Ba4Fe2PtO10 (space group Cmce) / r²SCAN+U / number of electrons in occupied 5p states per Ba atom: 5.9 / centre of gravity of the occupied Ba 5p states with respect to the top of the valence band: -11.41 eV / number of electrons in occupied 3d states per Fe atom: 5.7 / centre of gravity of the occupied Fe 3d states with respect to the top of the valence band: -5.87 eV / number of electrons in occupied 5d states per Pt atom: 7.6 / centre of gravity of the occupied Pt 5d states with respect to the top of the valence band: -4.12 eV
Ca2Au6In (space group P-3m1) / DFT (r2SCAN) / Re(ε) at 633 nm: -16 / ε″(633 nm): 15
Ba4CuZn2Si20 (space group Ama2) / DFT (r2SCAN) / mean atomic volume: 21 Å3/atom
BaAuScSe3 (space group P2_1/m) / r²SCAN+rVV10 / mean atomic volume: 25 Å3/atom
CaHfGeO5 (space group C2/c) / DFT (r2SCAN) / D_calc: 5.81 g/cm3
Ca2Pd4InSn3 (space group P-4m2) / DFT (r2SCAN) / electric field gradient Vzz at Ca: 0.71 ×10²¹ V/m² / EFG asymmetry parameter η at the Ca site: 0.33 / magnitude of the Ca quadrupole coupling constant: 0.703 MHz / highest ν_NQR(Ca): 0.149 MHz / electric field gradient Vzz at In: -4.44 ×10²¹ V/m² / EFG asymmetry parameter η at the In site: 0.00
Ni2Ir (space group Immm) / DFT (r2SCAN) / average Bader volume of Ni: 10.1 Å3 / average Bader volume of Ir: 15.8 Å3
C20H28CoNa2O26 (space group P-1) / r²SCAN+U+rVV10 / average Bader charge of Na: 0.91 e / average Bader charge of Co: 1.49 e / average Bader charge of H: 0.57 e / average Bader charge of C: 0.68 e / average Bader charge of O: -1.26 e
ZrRh2Pd (space group P4/mmm) / DFT (r2SCAN) / electronic DOS at the Fermi energy: 0.91 per eV per atom
Mg3ZrZn4 (space group P4/mmm) / DFT (r2SCAN) / resistivity–mean free path product along the worst axis: 21.9 ×10⁻¹⁶ Ω m²
KAgUTe3 (space group Cmcm) / r²SCAN+rVV10 / mh* along c: 1.2 m₀ / effective hole mass parallel to a: 13 m₀ / m*h,b: 38 m₀
K2Ag2TiS4 (space group P42/mcm) / r²SCAN+rVV10 / m*_DOS (electrons): 1.4 m₀ / effective conduction band density of states (300 K): 4.3e+19 cm^-3 / gap to the next-higher conduction band: 0.14 eV / hole effective mass: 0.69 m₀ / density of states effective mass of holes: 0.75 m₀ / effective density of states in the valence band at 300 K: 1.6e+19 cm^-3
double half-Heusler Ti2FeNiSb2 (space group I-42d), 57Fe Mössbauer spectrum / DFT (r2SCAN) / Fe isomer shift δ (vs. α-Fe): 0.05 mm/s / Fe quadrupole splitting: 0.09 mm/s / electric field gradient Vzz at Fe: 0.52 ×10²¹ V/m² / EFG asymmetry parameter η at the Fe site: 0.00
Cs6HBr5 (space group C2/m) / r²SCAN+rVV10 / effective mass of electrons at an angle of 12° to the normal of the ab plane: 0.69 m₀ / effective electron mass in the b direction: 0.71 m₀ / electron effective mass at 12° from the a axis: 0.72 m₀
Ag2CdSiSe2S2 (space group Fmm2) / DFT (r2SCAN) / rate of change of the band gap with pressure: 45.6 meV/GPa / calculated ∂Eg/∂(ln V): -2.66 eV / calculated rate of change of the minimum vertical gap with the natural logarithm of volume: -2.59 eV / modulus of hydrostatic compression: 58.5 GPa
La2Pd3CuAs4 (space group P-4m2) / DFT (r2SCAN) / average Bader charge of La: 1.64 e / average Bader charge of Pd: -0.47 e / average Bader charge of Cu: 0.09 e / average Bader charge of As: -0.49 e
Y3Mg2Zn2 (space group C2/m) / DFT (r2SCAN) (remark: metallic, and in good metals electrons carry most of the heat) / B/G: 1.94 / compressional wave velocity: 4.44 km s⁻¹ / S-wave velocity VS: 2.45 km s⁻¹ / vm: 2.73 km s⁻¹ / Debye characteristic temperature: 282 K / κL,min: 0.62 W/(m K)
ScCu6Ga4 (space group P-6m2) / DFT (r2SCAN) / L* value: 82 / color coordinate a*: 0.00 / b* (CIELAB color): 4 / C* value in CIELAB color space: 4
C6H4CrErNO6 (space group P2_12_12_1) / r²SCAN+rVV10 / B/G: 2.32 / compressional wave velocity: 4.99 km s⁻¹ / S-wave velocity VS: 2.61 km s⁻¹ / vm: 2.92 km s⁻¹ / Debye characteristic temperature: 388 K / κL,min: 1.1 W/(m K)
MgFeO(PO4) (space group Cc) / r²SCAN+U / nearest-neighbour P–O distance: 1.54 Å / nearest-neighbour Fe–O distance: 1.87 Å / nearest-neighbour Mg–O distance: 1.95 Å
Rb2Be3S4 (space group Ibam) / DFT (r2SCAN) / electron band mass: 0.49 m₀
Sc3AlN (space group Cmmm) / DFT (r2SCAN) / reflectance dip wavelength: 720 nm / reflectance at the dip: 45 %
ferroelectric RbH2PO4 (space group Fdd2) / DFT (r2SCAN) / magnitude of the H quadrupole coupling constant: 0.131 MHz / highest ν_NQR(H): 0.103 MHz / electric field gradient Vzz at P: -4.01 ×10²¹ V/m² / EFG asymmetry parameter η at the P site: 0.54
Ta3Al (space group Cmcm) / DFT (r2SCAN) / mean atomic volume: 17 Å3/atom